{"formula": "Ag2TaNbO6", "sg": "R-3", "xc": "DFT (PBEsol)", "E_f [eV/atom]": -1.99}
{"formula": "WZrS4", "sg": "P1", "xc": "DFT (PBEsol)", "remark": "doubtful: it includes the strain energy of another functional's geometry", "E − E(I-4 ordering) [meV/atom]": -49.18}
{"formula": "Cd3BiAs", "sg": "Cmme", "xc": "PET-MAD-S 1.6 (machine-learned potential)", "remark": "doubtful: it relaxed to a cell whose proportions differ from the given one's by over 8%", "V/N [Å³/atom]": 28.8}
{"formula": "Na3MnCPO7", "sg": "P21/m", "case": "+2% uniaxial strain along [001], other dimensions held", "xc": "PBE+U", "max. atomic spin moment ms [μ_B]": 4.647}